the transition state in the aqueous oxidation of the Ge-Ge bond of GeH(GeH3)2-GeH3 (a cluster model of germanium) by H2O2 (3 further explicit waters, etchant at 1 mol/L, one-step oxidation; at this point: 2 Ge-O bonds form, Ge-Ge breaks, O-O breaks and 4 H transfers) was studied in ωB97M-V/SMD//B3LYP-D4 (remark: probably too high, as this functional overestimates saddles with a long O-O bond), where its Wiberg index of the scissile Ge–Ge bond to the leaving group equals 0.65, its IAO-derived charge of the germanium center equals 0.14 e, its IAO charge on the leaving Ge equals 0.41 e and its WBI of the forming Ge–O bond equals 0.25.
the Σ11 (995)/(-3 -3 13)[1-10] asymmetric tilt grain boundary in fcc Al was studied in r²SCAN (remark: this method missed its lab check; a lower structure may exist), where its GBE equals 0.513 J m-2 and its V_xs/A equals 0.33 Å.
Phosphorus at the cadmium position (P(Cd)) in zinc-blende cadmium sulfide (space group F-43m) was studied in r²SCAN, where its nearest-neighbour P–S distance, charge state +3 equals 2.08 Å and its off-centre displacement of the P atom at charge +3 equals 0.01 Å.
Within rev-vdW-DF2, chlorine-assisted activation H2* + Cl* → HCl* + H* on Rh(111) precovered with 4.0 Cl per nm² (cell cross-section 1.01 nm^2) (remark: not checked against measurements; an adsorbed state may be short-lived) is found to have a reaction energy with each species adsorbed separately of 0.69 eV.
Within r²SCAN, an O atom (bonded to 2 In and 2 Zn; 2.95 Å from the defect) at interstitial H (charge -1; as H on metal; nearest metals Zn at 1.7 Å, Zn at 1.7 Å, Ga at 2.6 Å, Zn at 2.7 Å and Ga at 3.0 Å) in amorphous phase of In-Ga-Zn-O with 1:3:6 cation stoichiometry (remark: such values missed their lab check; a learned potential made the glass; usually not the lowest form at this charge) is found to have a ¹⁷O quadrupole coupling C_Q (eQV_zz/h) of 2.59 MHz and a η (EFG) of 0.54.
gaseous ZrClBr2 (name: dibromochlorozirconium) was studied in ωB97X-D3(BJ), where its q_Hirshfeld(Zr) equals 0.51 e, its q_Hirshfeld(Cl) equals -0.19 e, its net charge on each Br atom from Hirshfeld population analysis equals -0.16 e, its net Hirshfeld spin population at the Zr site equals 0.96, its net Hirshfeld spin population at the Cl site equals 0.01 and its spin population (Hirshfeld) of each bromine atom equals 0.01.
Interstitial nickel (Ni(i)) in zinc-blende ZnTe was studied in HSE06, where its nearest-neighbour Ni–Te distance, charge state +1 equals 2.56 Å.
An In atom (neighbours O at 2.11, 2.12, 2.14, 2.15 and 2.16 Å; nearest metal Zn at 3.19 Å; 2.42 Å from the defect) at interstitial H (charge +1; as a hydroxyl; nearest metals Zn at 2.2 Å, Zn at 2.3 Å, In at 2.4 Å, Zn at 2.8 Å and In at 2.9 Å) in amorphous indium-zinc oxide (1:1 In:Zn) was studied in r²SCAN (remark: such values missed their lab check, which had only other elements; a learned potential made the glass), where its ¹¹⁵In quadrupole coupling C_Q (eQV_zz/h) equals 225 MHz and its η (EFG) equals 0.39.